At the r2SCAN+rVV10 level, Ba4Y2O5 (P4/mmm) (remark: the magnetic order is undecided) shows a total magnetic moment per atom of 0.1 μ_B/atom.
According to hybrid DFT (HSE06), Mg₂GeSiN₄ (#7) has a calculated direct band gap of 5.12 eV.